crystal  case  theory  remark  result
amorphous Al2O3 with 7.2 OH per nm²  reaction imidazole → N2C3H3* + H* (by N-H scission), 1.11 nm² cell  r2SCAN+rVV10  one patch of a glass that a learned potential made; the slab has a lower form  H–O separation at the saddle point for the bond that forms 1.05 Å; N–Al separation at the saddle point for the bond that forms 2.24 Å; d_TS(N–H) of the bond cleaved in the reaction 1.57 Å; minimum possible magnitude of the transition state's imaginary frequency 111 cm-1
methylated amorphous SiO2 with 2.8 × 10¹⁴ Si-CH3/cm² and 1.4 × 10¹⁴ OH/cm² (SiOCH model)  reaction OH* + toluidine → C7H8N* + H2O (toluidine = p-toluidine), 1.45 nm² supercell  r2SCAN+rVV10  one patch of a glass that a learned potential made; the slab may have a lower form  H–O separation at the saddle point for the bond that forms 1.22 Å; Si–N separation at the saddle point for the bond that forms 1.84 Å; d_TS(N–H) of the bond cleaved in the reaction 1.29 Å; d_TS(Si–O) of the bond cleaved in the reaction 1.95 Å; minimum possible magnitude of the transition state's imaginary frequency 1118 cm-1; zero-point correction to the activation energy measured from the separated reactants -0.03 eV
model native oxide of W: a-WO3, 4.1 OH nm⁻²  reaction OH* + Hacac → acac* + H2O (Hacac = acetylacetone (enol)), 1.46 nm² supercell  r2SCAN+rVV10  one patch of a glass that a learned potential made  H–O separation at the saddle point for the bond that forms 1.25 Å; W–O separation at the saddle point for the bond that forms 2.17 Å; d_TS(O–H) of the bond cleaved in the reaction 1.14 Å; minimum possible magnitude of the transition state's imaginary frequency 101 cm-1